{"compound": "CaAg", "space_group": "Cmcm", "system": "r2SCAN structure, axes a < c < b", "method": "DFT (PBEsol)", "ρλ along the a axis at constant λ [×10⁻¹⁶ Ω m²]": 18.1, "product of bulk resistivity and electron mean free path for current along b, with constant mean free path [×10⁻¹⁶ Ω m²]": 16.1, "(ρ₀λ)_c, constant mean free path [×10⁻¹⁶ Ω m²]": 10.1, "ρλ (constant λ, from direction-averaged σ) [×10⁻¹⁶ Ω m²]": 13.9}
{"compound": "AuGa2", "space_group": "Fm-3m, No. 225", "system": "DFT-r2SCAN optimised crystal structure", "method": "hybrid DFT (HSE06)", "resistivity–mean free path product, constant-λ approximation [×10⁻¹⁶ Ω m²]": 10.5}
{"compound": "cubic TiC", "method": "TASK", "remark": "not checked against measurements", "resistivity–mean free path product, constant-λ approximation [×10⁻¹⁶ Ω m²]": 23.4}
{"compound": "YMgCu4", "space_group": "F-43m, No. 216", "method": "TASK", "remark": "not checked against measurements", "resistivity–mean free path product, constant-λ approximation [×10⁻¹⁶ Ω m²]": 13.6}
{"compound": "LaAg2Si2", "space_group": "I4/mmm, No. 139", "system": "DFT-r2SCAN optimised crystal structure", "method": "DFT (r2SCAN)", "ρλ along the a axis at constant λ [×10⁻¹⁶ Ω m²]": 21.5, "(ρ₀λ)_c, constant mean free path [×10⁻¹⁶ Ω m²]": 18.6, "ρλ (constant λ, from direction-averaged σ) [×10⁻¹⁶ Ω m²]": 20.5}
{"compound": "γ-TiAl", "method": "DFT (PBEsol)", "remark": "not checked against measurements", "ρλ along the a axis at constant λ [×10⁻¹⁶ Ω m²]": 8.04, "(ρ₀λ)_c, constant mean free path [×10⁻¹⁶ Ω m²]": 10.1, "ρλ averaged over directions at constant λ [×10⁻¹⁶ Ω m²]": 8.63}
{"compound": "YAgSb2", "space_group": "P4/nmm, No. 129", "system": "DFT-r2SCAN optimised crystal structure", "method": "DFT (PBEsol)", "ρλ along the a axis at constant λ [×10⁻¹⁶ Ω m²]": 17.0, "(ρ₀λ)_c, constant mean free path [×10⁻¹⁶ Ω m²]": 66.0, "ρλ (constant λ, from direction-averaged σ) [×10⁻¹⁶ Ω m²]": 22.5}
{"compound": "Mo2CoB2", "space_group": "Immm, No. 71", "method": "DFT (r2SCAN)", "remark": "not checked against measurements", "ρλ along the a axis at constant λ [×10⁻¹⁶ Ω m²]": 10.3, "product of bulk resistivity and electron mean free path for current along b, with constant mean free path [×10⁻¹⁶ Ω m²]": 8.56, "(ρ₀λ)_c, constant mean free path [×10⁻¹⁶ Ω m²]": 13.9, "ρλ averaged over directions at constant λ [×10⁻¹⁶ Ω m²]": 10.5}